Simulation summary

formula	system	method	remark	removal energy (at the easiest site found, with any ligands taken from the surface) [eV]
O/Cl:Ge(100)-(2×1) (one Cl on every dimer atom, 18.8 O nm⁻²)	removal of one surface atom as GeO(g), 1.28 nm² cell	HSE06//r2SCAN+rVV10	not checked against measurements; a rebuilt layer, which a real surface needn't reach; an upper bound	2.19
4H-polytype SiC(000-1) with a single H on each top C atom, after it has adsorbed 12.2 H per nm²	removal of one surface atom as CH4(g), 0.98 nm² cell	r2SCAN+rVV10	not checked against measurements; a rebuilt layer, which a real surface needn't reach; an upper bound; on the hexagonally stacked one of this polytype's two terraces	3.75
initially bare diamond(100), with symmetric dimers (2×1), after adsorbing 11.9 Cl per nm²	removal of one surface atom as CCl(g), 1.01 nm² cell	RPBE//r2SCAN+rVV10	not checked against measurements; an upper bound; r2SCAN+rVV10's magnetism here may be an artefact	5.23
initially bare Si0.5Ge0.5(100), with buckled dimers (p(2×2)), after adsorbing 8.2 Br per nm²	removal of one surface atom as GeBr4(g), 1.23 nm² cell	r2SCAN+rVV10	not checked against measurements; a rebuilt layer, which a real surface needn't reach; an upper bound; one random arrangement of the alloy	4.61
initially bare ZrN(100) with 9.5 N per 100 Å² replaced by O	removal of one surface atom as NO(g), 0.84 nm² cell	RPBE//r2SCAN+rVV10	not checked against measurements; an upper bound	8.30
initially bare tetragonal SrTiO3(001), SrO-ended, after adsorbing 14.9 HCl per nm²	removal of one surface atom as SrCl2(g), 1.21 nm² cell	RPBE//r2SCAN+rVV10	not checked against measurements; a lower structure may exist; a rebuilt layer, which a real surface needn't reach; an upper bound	2.13
initially bare Rh(100), after adsorbing 10.5 Br per nm²	removal of one surface atom as RhBr4(g), 1.15 nm² cell	rev-vdW-DF2//r2SCAN+rVV10	not checked against measurements; a rebuilt layer, which a real surface needn't reach; an upper bound; its electronic state is in doubt; r2SCAN+rVV10's magnetism here may be an artefact	1.70
GaN(10-10) slab, initially bare, with H surface coverage of 4.1 atoms per square nanometre	removal of one surface atom as NH3(g), 0.99 nm² cell	RPBE//r2SCAN+rVV10	not checked against measurements; an upper bound	2.59
HF-loaded (8.6 per nm²) AlN(10-10) with one OH bound to each top Al and one H bound to each top N	removal of one surface atom as AlF3(g), 0.93 nm² cell	rev-vdW-DF2//r2SCAN+rVV10	not checked against measurements; a rebuilt layer, which a real surface needn't reach; an upper bound; the starting surface has a lower form	3.70
InP(110) slab, initially bare, with Br surface coverage of 5.4 atoms per square nanometre	removal of one surface atom as InBr(g), 1.47 nm² cell	rev-vdW-DF2//r2SCAN+rVV10	not checked against measurements; a rebuilt layer, which a real surface needn't reach; an upper bound	2.15
F/Cu(100) with 3.9 F atoms nm⁻² adsorbed on the originally clean surface	removal of one surface atom as Cu(g), 1.01 nm² cell	rev-vdW-DF2//r2SCAN+rVV10	not checked against measurements; an upper bound	3.67
Br-covered Si(111) at 3.9 Br atoms/nm², starting from the clean (2×2) reconstruction with adatoms and rest atoms	removal of one surface atom as SiBr(g), 1.53 nm² cell	RPBE//r2SCAN+rVV10	not checked against measurements; an upper bound	3.89
Cl/Ir(100) with 10.2 Cl atoms nm⁻² adsorbed on the originally clean surface	removal of one surface atom as IrCl(g), 1.18 nm² cell	rev-vdW-DF2//r2SCAN+rVV10	not checked against measurements; an upper bound	7.09
bare TaN(100) in the cubic structure following fluorine adsorption, 7.8 × 10¹⁴ cm⁻² F added	removal of one surface atom as TaF(g), 0.77 nm² cell	RPBE//r2SCAN+rVV10	not checked against measurements; an upper bound; r2SCAN+rVV10's magnetism here may be an artefact; the starting surface has a lower form	6.26
initially bare Co(0001), after adsorbing 4.8 H per nm²	removal of one surface atom as Co(g), 0.63 nm² cell	rev-vdW-DF2//r2SCAN+rVV10	not checked against measurements; an upper bound	6.56
initially bare (0001) surface of α-Al2O3 after O → 2 F exchange at 5.1 O sites per nm²	removal of one surface atom as AlF3(g), 1.37 nm² cell	RPBE//r2SCAN+rVV10	not checked against measurements; an upper bound	2.61
initially bare Ru(10-10), after adsorbing 6.5 Cl per nm²	removal of one surface atom as Ru(g), 0.92 nm² cell	RPBE//r2SCAN+rVV10	not checked against measurements; an upper bound; its electronic state is in doubt; r2SCAN+rVV10's magnetism here may be an artefact	6.74
GaAs(110) slab, initially bare, with Br surface coverage of 3.0 atoms per square nanometre	removal of one surface atom as AsBr3(g), 1.35 nm² cell	rev-vdW-DF2//r2SCAN+rVV10	not checked against measurements; a rebuilt layer, which a real surface needn't reach; an upper bound	4.00
(001) surface of anatase TiO2, initially clean, following adsorption of 5.5 HBr nm⁻²	removal of one surface atom as H2O(g), 1.28 nm² cell	HSE06//r2SCAN+rVV10	not checked against measurements; a rebuilt layer, which a real surface needn't reach; an upper bound; the starting surface has a lower form	0.75
initially clean bixbyite Y2O3(111) with 4.6 O atoms per nm² each replaced by 2 Br	removal of one surface atom as YBr3(g), 1.94 nm² cell	r2SCAN+rVV10	not checked against measurements; a rebuilt layer, which a real surface needn't reach; an upper bound	2.70
rearranged form of bare monoclinic ZrO2(001), after adsorbing 11.2 HF per nm²	removal of one surface atom as H2O(g), 1.07 nm² cell	RPBE//r2SCAN+rVV10	not checked against measurements; a rebuilt layer, which a real surface needn't reach; an upper bound	0.17
rearranged bare (0001)-oriented beta-Si3N4 surface after adsorbing 4.0 × 10¹⁴ Cl atoms/cm²	removal of one surface atom as SiCl4(g), 1.50 nm² cell	RPBE//r2SCAN+rVV10	not checked against measurements; a rebuilt layer, which a real surface needn't reach; an upper bound	5.89
initially clean rutile SnO2(110) with 7.0 O atoms per nm² each replaced by 2 F atoms	removal of one surface atom as SnF4(g), 1.29 nm² cell	rev-vdW-DF2//r2SCAN+rVV10	not checked against measurements; a rebuilt layer, which a real surface needn't reach; an upper bound; sensitive to the slab's thickness	1.74
NbN(100) slab, initially bare, with H surface coverage of 7.7 atoms per square nanometre	removal of one surface atom as NbH(g), 0.78 nm² cell	rev-vdW-DF2//r2SCAN+rVV10	not checked against measurements; a rebuilt layer, which a real surface needn't reach; an upper bound	8.98